Simulation summary

Within r2SCAN+rVV10, a neutral Se interstitial in RaGa2SiSe6 (space group P1) (30-atom cell) is found to have a calculated largest gap near EF of 2.183 eV and a calculated occupied-unoccupied gap of 2.183 eV.

Within HSEsol, RbHgBiBr6 (space group #149) is found to have a calculated smallest direct gap of 3.536 eV.